LAK on r²SCAN geometries gives an O atom (bonded to 2 In and 2 Zn; 3.36 Å from the defect) at an O vacancy holding one H (charge -1; as H on metal; the missing O was bonded to 1 In and 2 Zn; nearest metals In at 1.7 Å, Zn at 1.8 Å, Zn at 1.9 Å, Zn at 2.5 Å and Zn at 3.2 Å) in amorphous InGaZnO4 with a low mass density of 5.24 g cm⁻³ (remark: such values missed their lab check; a learned potential made the glass; metals trap two of the electrons, and in HSE06 such forms are almost never as stable as charge +1) a quadrupole coupling C_Q of ¹⁷O of 1.87 MHz.
r²SCAN+rVV10 gives ZnMe2 adsorbed on a free monolayer of MoS2 (coverage 0.72 per nm², intact) a net Bader charge on the adsorbate of 0.00 e and a vacuum level shift on adsorption of 0.02 eV.
ωB97M-V//PBE0-D3(BJ) predicts that the gas-phase reaction BH2(vinyl) → BH + C2H4 (remark: not checked against measurements; the saddle lies below the separated products) has an activation enthalpy at 298 K (one step) of 230.5 kJ/mol, a Gibbs energy of activation at 298 K and 1 bar (one step) of 232 kJ/mol, a Gibbs energy of activation at 500 K and 1 bar (one step) of 234 kJ/mol and a Gibbs energy of activation at 700 K and 1 bar (one step) of 235 kJ/mol.
PBEsol gives Al-doped m-HfO2 (P21/c, 12.5% cation substitution, charge-compensating vacancies at 3.12% of O sites, dopants sequentially filling neighboring cation planes normal to the polar-phase b axis) (Hf28Al4O62 periodic cell, no epitaxial constraint, relaxed lattice) a mean static permittivity (at fixed strain) of 17.3, a lowest principal static permittivity (at fixed strain) of 15.0, a middle principal static permittivity (at fixed strain) of 17.9 and a highest principal static permittivity (at fixed strain) of 19.0.
PBEsol + Boltzmann transport with a constant mean free path predicts that ZrTiTe4 in P2/m, #10 (r2SCAN-optimized geometry with lattice parameters b < c < a) (remark: the same calculation in r2SCAN missed its lab check; without dispersion, so weakly bound layers or chains may lie too far apart; so anisotropic that a polycrystal's value can lie far from the mean) has an ordinary weak-field Hall coefficient at 295 K (negative if electron-like) (averaged over directions) of -4.23 ×10⁻¹⁰ m³/C.
HSE06-D3(BJ)//r²SCAN+rVV10 gives bis(ethylcyclopentadienyl)ruthenium adsorbed on a full inhibitor layer of acetic acid (bound by AcOH + OH* → C2H3O2* + H2O; 3.4 per nm²), less one molecule per cell, on amorphous SiO2 film surface with an areal OH density of 4.1/nm² (cell footprint 1.45 nm²) (remark: not checked against measurements; one patch of a glass that a learned potential made; the slab has a lower form) a molecular adsorption energy (negative if bound) of -0.85 eV.
PBE0-D3(BJ)//ωB97X-D3(BJ) predicts that dissociative electron attachment to gas-phase SiH(NSi2H6) yielding H⁻ and Si(NSi2H6) (remark: not checked against measurements) has a thermochemical threshold energy at 0 K of 2.45 eV.
r2SCAN gives an extra O atom in amorphous W2C (in one cell, at the highest saddle of the easiest endless path, with nearby atoms W 1.91, W 1.93, W 1.96 Å away, without zero-point energy) (remark: not checked against measurements; for H in metallic glasses such barriers are mostly above the measured ones; a learned potential made the glass) an activation energy of permeation (per atom, from triplet O2 gas) of 0.61 eV and an activation energy of diffusion of 3.05 eV.
PBEsol gives the band of the antisymmetric C-H stretch of CH3 bonded to Si (2 modes per cell) at the reacting site before the step SiH2CH3* → SiH* + CH4(g) (at two bonded surface atoms (Si-SiH2CH3 and Si-H)) on Si(110) covered with hydrogen except at the reacting site (cell covering 1.3 square nanometres) a mean length of the stretching bonds of 1.103 Å.
HSE06 on r²SCAN geometries gives a Ga atom (bonded to 4 O; 3.10 Å from the defect) at an O vacancy holding one H (charge -1; as H on metal; the missing O was bonded to 1 In and 2 Zn; nearest metals Zn at 1.6 Å, Zn at 1.9 Å, In at 2.0 Å, Zn at 3.0 Å and Zn at 3.1 Å) in amorphous phase of In-Ga-Zn-O with 1:1:2 cation stoichiometry (remark: such values missed their lab check; a learned potential made the glass; it may ionize in a larger cell; metals trap two of the electrons, and in HSE06 such forms are almost never as stable as charge +1) a quadrupole coupling C_Q of ⁷¹Ga of 13.3 MHz.
ωB97M-V//ωB97X-D3(BJ) gives gaseous GeH(OH)2 (name: hydridodihydroxogermanium) a Ge 4p share of the extra electron's orbital in the relaxed anion of 47 %, a Ge 4s share of the extra electron's orbital in the relaxed anion of 22 %, a H 1s share of the extra electron's orbital in the relaxed anion of 14 %, a O 2p share of the extra electron's orbital in the relaxed anion of 14 % and a root-mean-square radius of the extra electron's orbital in the relaxed anion of 1.8 Å.
r²SCAN+rVV10 predicts that a bilayer of α-In2Se3-type Ga2Se3 (fourfold side down) in AbBcA CaAbC stacking (atomic planes listed from the bottom, A/B/C for anions and a/b/c for cations) (remark: not checked against measurements) has a valence band maximum relative to the vacuum above (at 0.32 of the way from Γ to M) of -6.371 eV, a share of the valence band maximum on layer 1 from the bottom of 0.00 %, a share of the valence band maximum on layer 2 from the bottom of 100 %, a conduction band minimum relative to the vacuum above (at M) of -6.137 eV, a share of the conduction band minimum on layer 1 from the bottom of 97 % and a share of the conduction band minimum on layer 2 from the bottom of 3 %.
ωB97M-V//ωB97X-D3(BJ) predicts that gaseous Mo(O)Et (name: ethyloxomolybdenum) (remark: a ground state's spin is unsure) has a Mo 5s share of the extra electron's orbital in the relaxed anion of 56 %, a Mo 4d share of the extra electron's orbital in the relaxed anion of 34 %, a share of the extra electron's orbital in the relaxed anion that lies outside the free atoms' occupied shells of 5 % and a root-mean-square radius of the extra electron's orbital in the relaxed anion of 2.1 Å.
r²SCAN ΔSCF on r²SCAN+rVV10 geometries gives a surface Ni atom (bonded to 5 Si, and to Zr of the adsorbate; 1.3 Å below the adsorbate-free surface's top heavy atom) beside intact adsorbed ZrCl4 on NiSi(010) (clean surface, Pnma indexing, b = shortest axis) (coverage = 0.89/nm2) (remark: its lab check passed, but had no case like this; the thin slab distorts; the surface is metastable, as it has a lower form; its calibration, in a metal, may not carry over; a bond of the surface opens) a core-level Ni 2p3/2 binding energy (from the Fermi level, calibrated to one measured line) of 853.27 eV.
ωB97M-V/SMD//B3LYP-D4 with no outer waters and a literature proton hydration energy gives the acid–base equilibrium [Sn(C3H4N2)(H2O)3]²⁺ ⇌ H⁺ + [Sn(C3H4N2)(OH)(H2O)2]⁺ in aqueous medium (ligand, in any protonation state: pyrazole) (remark: this method missed its lab check; the method's mean absolute error on like measurements is 4.1 log units) a pKa at 25 °C of -2.1 and a standard Gibbs energy of reaction at 25 °C of -12.1 kJ/mol.
DD-PBE0 on HSE06 geometries predicts that Ga_As in zinc-blende gallium arsenide in F-43m, #216 (charge +1, spin 3/2, about Td symmetry, nucleus: Ga with 4 Ga at 2.56 to 2.59 Å, part of the defect and with the most spin) (remark: the ground state is unsure; the isotropic part lacks core polarization) has an isotropic ⁶⁹Ga hyperfine coupling a of -79.8 MHz and an axial ⁶⁹Ga hyperfine coupling b (A∥ = a + 2b) of 0.00 MHz.
r2SCAN predicts that O interstitial in 3:1:1 (In:Ga:Zn) amorphous In-Ga-Zn oxide (at a site where it rests at charge 0 as a peroxide ion, with O bonded to Ga at 1.89 Å, In at 2.23 Å, and O bonded to Zn at 2.03 Å, In at 2.24 Å, Fermi level at the conduction band minimum, against ½O2) (remark: a learned potential made the glass; not checked against measurements, and a related check on crystals missed; one site in one model) has a formation energy (charge 0) of 0.45 eV and a formation energy (charge -2) of -0.35 eV.
B2GP-PLYP-D3(BJ)//ωB97X-D3(BJ) predicts that the gas-phase dissociative electron attachment e⁻ + Se(vinyl)Cl → SeCl + C2H3⁻ (remark: not checked against measurements) has a thermochemical threshold energy at 0 K of 2.43 eV.
binary-encounter-Bethe (BEB) theory on Hartree-Fock orbitals with an ωB97M-V threshold gives gaseous MoOClBr (name: bromochlorooxomolybdenum) (remark: not checked against measurements; Hartree-Fock's electronic state may differ from DFT's) an electron-impact ionization rate coefficient (Maxwellian electrons, kT = 2 eV) of 2.2e-16 m³/s, an electron-impact ionization rate coefficient (Maxwellian electrons, kT = 3 eV) of 2.1e-15 m³/s, an electron-impact ionization rate coefficient (Maxwellian electrons, kT = 5 eV) of 1.5e-14 m³/s and an electron-impact ionization rate coefficient (Maxwellian electrons, kT = 10 eV) of 8.1e-14 m³/s.
ωB97M-V with measured sublimation enthalpies gives the reaction 6 MoOCl3(g) → Mo(s) + 4 MoOCl4(g) + MoO2Cl2(g) (remark: this method missed its lab check) a reaction enthalpy at 298 K of 0.81 eV.
DD-PBE0 on HSE06 geometries predicts that Cr_Si in 4H-silicon carbide in P63mc, #186 (4H polytype, charge -1, spin 3/2, on the quasi-cubic site of Si, about Cs symmetry, nucleus: Cr with 4 C at 2.00 to 2.03 Å, part of the defect and with the most spin) has a net spin on the atom (in its Voronoi cell) of 2.750 electrons.
PBE0-D3(BJ) on r²SCAN+rVV10 geometries gives the reaction B-C + NH3 → B-NH2 + H-C of one molecule with one B-C bond in a-SiBCN containing 8 at.% H (Si28B24N54C8H10 cell) (one representative bond, d(B–C) = 1.55 Å, attacked B bound to 2 N + 1 C, leaving C to 2 B + 2 Si, angles to the bond at C = 99°, 111°, 118°) (remark: barely checked against measurements; the glass is a bond-switching model; this glass's gap and easiest reactions may be those of defects; probably about 0.2 eV too low, to judge by coupled cluster on molecules) a transition-state energy (relative to the free gas and the empty glass) of 1.59 eV.
one-shot HSE06 on r²SCAN+rVV10 orbitals and geometries gives a free-standing (100) film of 6 cation layers cut from polar orthorhombic (Pca21) HfO2 (polar axis c, with 1 HF taken up on each face per 25 Å² cell) (remark: not checked against measurements) a surface energy (mean of both faces, relative to the crystal and free HF at 0 K) of 0.12 J/m², an energy relative to the bulk monoclinic (P21/c) phase and free HF at 0 K of 104.0 meV per cation, an energy of the crystal that it was cut from relative to the bulk monoclinic (P21/c) phase of 71.9 meV per cation and an energy change from the bare film (per HF taken up, negative if favorable) of -2.222 eV.
r²SCAN on r²SCAN+rVV10 geometries predicts that the reaction Si-O + H2O → Si-OH + H-O of one molecule with one Si-O bond in amorphous organosilicate dielectric (SiCOH) containing one -CH3 group per silicon atom (simulated as Si22C22O33H66) (scission of one 1.62 Å bond chosen for its low-lying transition state, with 3 O and 1 C around the attacked silicon and 2 Si subtending 152° at the leaving oxygen) (remark: the same calculation in r2SCAN+rVV10 missed its lab check on reaction energies; the glass is a bond-switching model) has a reaction energy (from the free gas and the empty glass, negative if favourable) of 0.16 eV.
r²SCAN + Landauer transport predicts that O at the asymmetric 60° grain boundary (-9 3 4)/(-5 -1 20) in C11b MoSi2 (lowest-energy decoration found, 3.32 solute atoms per nm²) (remark: this method missed its lab check on pure metals' clean boundaries; the solute changed the boundary's structure; a lower structure may exist; sensitive to the cell, as the crystal has few channels) has a specific resistance added to the clean boundary's of 7.2 fΩ m², a specific resistance of 28.2 fΩ m², a mean electron reflection probability (incident from the (-9 3 4) grain) of 76.4 %, a mean electron reflection probability (incident from the (-5 -1 20) grain) of 80.0 % and a Landauer conductance per area of 0.02769 ×10¹⁵ S/m².
PBEsol predicts that a 3-atom Ir cluster on TiN(111), with a full layer of O in the places of the next N, and H on one O in three (lowest-energy isomer identified, without surface reaction) (remark: the same calculation in r2SCAN+rVV10 missed its lab check; rests on an intact structure that is metastable against reacting with the surface; an idealized termination) has an energy per atom relative to the bulk metal of 4.06 eV and a binding energy per atom against free atoms (positive if bound) of 4.31 eV.
r2SCAN predicts that w-AlN:Ga with Ga at 50% of cation sites (zero stress, one Al24Ga24N48 special quasirandom structure (SQS), single-domain) (remark: not checked against measurements) has a piezoelectric constant e33 of 1.03 C/m², a piezoelectric constant e31 of -0.48 C/m², a piezoelectric constant e15 of -0.31 C/m² and a piezoelectric constant e31,f of a clamped film of -0.74 C/m².
r²SCAN+rVV10//rev-vdW-DF2 predicts that layer of P adatoms on the (110) surface of IrAl with mixed Al-Ir termination (1.02 nm² of surface per periodic cell) (remark: not checked against measurements) has a mean formation energy per adsorbate (1.0 per nm², against PH3(g) and H2(g)) of -1.45 eV, a mean formation energy per adsorbate (3.9 per nm², against PH3(g) and H2(g)) of -1.26 eV, a mean formation energy per adsorbate (5.9 per nm², against PH3(g) and H2(g)) of -1.19 eV, a mean formation energy per adsorbate (7.8 per nm², against PH3(g) and H2(g)) of -1.02 eV, a mean formation energy per adsorbate (9.8 per nm², against PH3(g) and H2(g)) of -0.91 eV and a mean formation energy per adsorbate (11.7 per nm², against PH3(g) and H2(g)) of -0.83 eV.
scalar-relativistic LDA gives an isolated neutral Mg–In atom pair (energies in the center-of-mass system, collision at zero impact parameter, lowest state found) (remark: not checked against measurements) a distance of closest approach (at 1 eV) of 2.131 Å, a distance of closest approach (at 3 eV) of 1.922 Å, a distance of closest approach (at 10 eV) of 1.595 Å, a distance of closest approach (at 30 eV) of 1.288 Å, a distance of closest approach (at 100 eV) of 1.003 Å and a distance of closest approach (at 300 eV) of 0.761 Å.
ωB97M(2)//PBE0-D3(BJ) gives the gas-phase reaction Zn(C2H5)(dmap) → Zn(C2H5)(CH3) + CH3N(CH3)CH2CHO (dmap: 1-dimethylamino-2-propoxide) (remark: not checked against measurements) a reaction enthalpy at 298 K of 159.8 kJ/mol.
PBEsol ΔSCF on HSE06 geometries predicts that an O atom (bonded to 3 Al at 1.77 to 1.83 Å; 2.3 Å into the amorphous Al2O3 from the interface) in a stack of Ge(001) with an overlayer of Al2O3 (remark: atoms' shifts narrowly missed their lab check; one small model of the interface) has a core-level O 1s binding-energy shift (relative to the mean line inside the amorphous Al2O3) of -0.25 eV, an initial-state part of the O 1s shift (relative to the mean line inside the amorphous Al2O3) of -0.31 eV and a final-state (screening) part of the O 1s shift (relative to the mean line inside the amorphous Al2O3) of 0.06 eV.
LC-ωPBE-D3(BJ)/SMD//B3LYP-D4 gives the aqueous-phase hydrolysis of the Ti-O linkage by water in the TiF3-OTi(OH)3 cluster representing TiO2 (3 extra explicit H2O, pure water, hydrolysis reaction) (remark: this method missed its lab check; the metal has fewer neighbors than in many solids, so may react far more easily than its film; the metal may hold too few waters; ωB97M-V's barriers on metals are below measured ones; forms with a further bridge, which can be much lower, were left out) a Gibbs energy barrier at 25 °C (largest rise from the reactants or any minimum reached first) of 52.5 kJ/mol and a log10 of the Eyring rate per bond in s⁻¹ (25 °C, in pure water) of 3.6.